Computed values

Within r²SCAN, an atomically thin sheet of Hf1 S3 Se1 Sn1 (uniaxial strain ε_yy = +1.6%, y in-plane and ⊥ shortest lattice vector) (remark: doubtful) is found to have a hole effective mass m_h* harmonically averaged over directions of 0.425 m_e.
Mo3 Se8 W1 in Pmm2 ((010) biaxial strain, ε = +1.5%) was studied in optB88-vdW, where its hole effective mass m_h* harmonically averaged over directions equals 0.887 m_e, its strain energy equals 6.013 meV per atom and its average in-plane stress (σ_xx + σ_yy)/2 (tensile > 0) equals 2.931 GPa.
ferroelectric orthorhombic ZrO2 ((001) biaxial strain, ε = +2%) was studied in r²SCAN, where its hole effective mass m_h* harmonically averaged over directions equals 1.974 m_e and its average in-plane stress (σ_xx + σ_yy)/2 (tensile > 0) equals 7.640 GPa.
Within rSCAN, InAl5P6 in Cm (on the lattice of GaAl5P6) is found to have a hole effective mass m_h* harmonically averaged over directions of 0.451 m_e.
Ba1 Hf2 O6 Sr1 in P4/mmm (ε_[001] = +2.4%, uniaxial) was studied in rev-vdW-DF2 (remark: doubtful), where its hole effective mass m_h* harmonically averaged over directions equals 1.184 m_e.
Within RPBE, Al1 Ga1 O6 Sc2 in P-6m2 (at 12 gigapascals) is found to have a hole effective mass m_h* harmonically averaged over directions of 1.099 m_e.
WGePbO6 in P2 was studied in GGA-PBE (remark: doubtful), where its hole effective mass m_h* harmonically averaged over directions equals 3.117 m_e.
Within LAK, Cr1 O4 Sr1 in I41/amd (remark: doubtful) is found to have a hole effective mass m_h* harmonically averaged over directions of 4.899 m_e.
Ga3Al3Sb3Bi2As in Cm (at 4.5 GPa) was studied in LDA, where its hole effective mass m_h* harmonically averaged over directions equals 0.140 m_e.
cubic Li3Bi (-2.25% axial strain along [111] at fixed cross-section) was studied in PBE+D3(BJ) (remark: doubtful: the gap is so narrow that the bands may be inverted), where its hole effective mass m_h* harmonically averaged over directions equals 0.181 m_e.
HgMnS2 in Cm was studied in GGA-PBE (remark: doubtful), where its hole effective mass m_h* harmonically averaged over directions equals 1.227 m_e.
NaLiNb2O6 in R3 (+0.5% biaxial strain in the (0001) plane) was studied in PW91 (remark: doubtful), where its hole effective mass m_h* harmonically averaged over directions equals 2.977 m_e.